crystal, symmetry, method, result
monoclinic Ga2S3, Cc, Boltzmann equation in r2SCAN, "fractional contribution of intermode tunnelling to κ_ph at room temperature from the phonon Boltzmann equation in r2SCAN 1.19 %; κ_L anisotropy (max/min) at room temperature from the r²SCAN phonon BTE 1.70; worst-direction phonon thermal conductivity k_ph at room temperature (Boltzmann transport, r2SCAN) 6.29 W m⁻¹ K⁻¹; average phonon linewidth-to-frequency ratio at room temperature from the Boltzmann transport equation with r2SCAN 1.03 %; r2SCAN direction-averaged lattice thermal conductivity κ_L at room temperature 7.9 W m⁻¹ K⁻¹"
Cs2CuVTe3S, P-1, Boltzmann equation in r2SCAN, "fractional contribution of intermode tunnelling to κ_ph at room temperature from the phonon Boltzmann equation in r2SCAN 48.84 %; κ_L anisotropy (max/min) at room temperature from the r²SCAN phonon BTE 2.32; worst-direction phonon thermal conductivity k_ph at room temperature (Boltzmann transport, r2SCAN) 0.16 W m⁻¹ K⁻¹; average phonon linewidth-to-frequency ratio at room temperature from the Boltzmann transport equation with r2SCAN 6.55 %; r2SCAN direction-averaged lattice thermal conductivity κ_L at room temperature 0.24 W m⁻¹ K⁻¹"
InO, I4/mmm, Boltzmann equation in r2SCAN, "fractional contribution of intermode tunnelling to κ_ph at room temperature from the phonon Boltzmann equation in r2SCAN 1.23 %; κ_L anisotropy (max/min) at room temperature from the r²SCAN phonon BTE 1.24; worst-direction phonon thermal conductivity k_ph at room temperature (Boltzmann transport, r2SCAN) 20.37 W m⁻¹ K⁻¹; average phonon linewidth-to-frequency ratio at room temperature from the Boltzmann transport equation with r2SCAN 1.85 %; r2SCAN direction-averaged lattice thermal conductivity κ_L at room temperature 23.6 W m⁻¹ K⁻¹"
orthorhombic hafnium oxyphosphate, "Cmce, no. 64", Boltzmann equation in r2SCAN, fractional contribution of intermode tunnelling to κ_ph at room temperature from the phonon Boltzmann equation in r2SCAN 6.00 %; κ_L anisotropy (max/min) at room temperature from the r²SCAN phonon BTE 1.51; lattice thermal conductivity along the least conductive direction at room temperature (r2SCAN) 5.10 W m⁻¹ K⁻¹; average phonon linewidth-to-frequency ratio at room temperature from the Boltzmann transport equation with r2SCAN 1.70 %; Tr(κ_L)/3 at room temperature from DFT (r2SCAN) and the Boltzmann transport equation 5.99 W m⁻¹ K⁻¹
rhombohedral AcCdPO, "R-3m, no. 166", Boltzmann equation in r2SCAN, fractional contribution of intermode tunnelling to κ_ph at room temperature from the phonon Boltzmann equation in r2SCAN 2.43 %; maximum-to-minimum directional phonon thermal conductivity ratio at room temperature from the r²SCAN functional 1.6; lattice thermal conductivity along the least conductive direction at room temperature (r2SCAN) 3.92 W m⁻¹ K⁻¹; mode-averaged phonon linewidth normalized by frequency at room temperature with the r2SCAN meta-GGA 1.7 %; Tr(κ_L)/3 at room temperature from DFT (r2SCAN) and the Boltzmann transport equation 5.54 W m⁻¹ K⁻¹
orthorhombic cadmium zinc oxide Cd2ZnO3, "Imm2, no. 44", Boltzmann equation in r2SCAN, "fractional contribution of intermode tunnelling to κ_ph at room temperature from the phonon Boltzmann equation in r2SCAN 2.00 %; κ_L anisotropy (max/min) at room temperature from the r²SCAN phonon BTE 1.36; worst-direction phonon thermal conductivity k_ph at room temperature (Boltzmann transport, r2SCAN) 9.08 W m⁻¹ K⁻¹; average phonon linewidth-to-frequency ratio at room temperature from the Boltzmann transport equation with r2SCAN 1.30 %; r2SCAN direction-averaged lattice thermal conductivity κ_L at room temperature 10.5 W m⁻¹ K⁻¹"
rhombohedral boron monosulfide, -, Boltzmann equation in r2SCAN+rVV10, fractional contribution of intermode tunnelling to κ_ph at room temperature from the phonon Boltzmann equation in r2SCAN 0.06 %; average frequency-normalised phonon broadening at room temperature from r2SCAN including dispersion interactions 0.2 %; Tr(κ_L)/3 at room temperature from DFT (r2SCAN) and the Boltzmann transport equation 156.33 W m⁻¹ K⁻¹
orthorhombic gadolinium zirconium oxide Gd2ZrO5, "Cmcm, no. 63", Boltzmann equation in r2SCAN, fractional contribution of intermode tunnelling to κ_ph at room temperature from the phonon Boltzmann equation in r2SCAN 3.83 %; average phonon linewidth-to-frequency ratio at room temperature from the Boltzmann transport equation with r2SCAN 2.04 %
orthorhombic magnesium phosphide MgP2, "Pna2_1, no. 33", Boltzmann equation in r2SCAN, "fractional contribution of intermode tunnelling to κ_ph at room temperature from the phonon Boltzmann equation in r2SCAN 0.97 %; κ_L anisotropy (max/min) at room temperature from the r²SCAN phonon BTE 1.39; worst-direction phonon thermal conductivity k_ph at room temperature (Boltzmann transport, r2SCAN) 10.81 W m⁻¹ K⁻¹; average phonon linewidth-to-frequency ratio at room temperature from the Boltzmann transport equation with r2SCAN 0.92 %; r2SCAN direction-averaged lattice thermal conductivity κ_L at room temperature 12.6 W m⁻¹ K⁻¹"
rhombohedral ordered CdTe0.8S0.2, "R3m, no. 160", Boltzmann equation in r2SCAN+rVV10, "fractional contribution of intermode tunnelling to κ_ph at room temperature from the phonon Boltzmann equation in r2SCAN 3.54 %; κ_L anisotropy (max/min) at room temperature from the r²SCAN phonon BTE 1.11; worst-direction phonon thermal conductivity k_ph at room temperature (Boltzmann transport, r2SCAN) 2.91 W m⁻¹ K⁻¹; average phonon linewidth-to-frequency ratio at room temperature from the Boltzmann transport equation with r2SCAN 3.32 %; Tr(κ_L)/3 at room temperature from DFT (r2SCAN) and the Boltzmann transport equation 3.13 W m⁻¹ K⁻¹"
triclinic Tl2Ba2Mg11Sb2F34, "P-1, no. 2", Boltzmann equation in r2SCAN, "fractional contribution of intermode tunnelling to κ_ph at room temperature from the phonon Boltzmann equation in r2SCAN 73.00 %; κ_L anisotropy (max/min) at room temperature from the r²SCAN phonon BTE 1.37; worst-direction phonon thermal conductivity k_ph at room temperature (Boltzmann transport, r2SCAN) 0.82 W m⁻¹ K⁻¹; mode-averaged phonon linewidth normalized by frequency at room temperature with the r2SCAN meta-GGA 6.8 %; Tr(κ_L)/3 at room temperature from DFT (r2SCAN) and the Boltzmann transport equation 0.98 W m⁻¹ K⁻¹"
orthorhombic barium zinc oxide BaZn2O3, "Immm, no. 71", Boltzmann equation in r2SCAN, fractional contribution of intermode tunnelling to κ_ph at room temperature from the phonon Boltzmann equation in r2SCAN 9.83 %; maximum-to-minimum directional phonon thermal conductivity ratio at room temperature from the r²SCAN functional 1.1; lattice thermal conductivity along the least conductive direction at room temperature (r2SCAN) 3.94 W m⁻¹ K⁻¹; mode-averaged phonon linewidth normalized by frequency at room temperature with the r2SCAN meta-GGA 4.8 %; Tr(κ_L)/3 at room temperature from DFT (r2SCAN) and the Boltzmann transport equation 4.09 W m⁻¹ K⁻¹